Computed values

When ZrAl₄C₄ [P-3m1] is calculated with r²SCAN, the theoretical band gap is 0.00 eV.

When CsSnS₃ [P-1] is calculated with r²SCAN+rVV10, the theoretical band gap is 2.01 eV. Experimentally, CsSnS3 (P-1) has a band gap of 2.44 eV (triclinic).

When Sr2EuSbO6 [P21/c] is calculated with r²SCAN, the theoretical band gap is 0.57 eV.

When NbVO₄ [Cmm2] is calculated with r²SCAN+U, the theoretical band gap is 0.85 eV.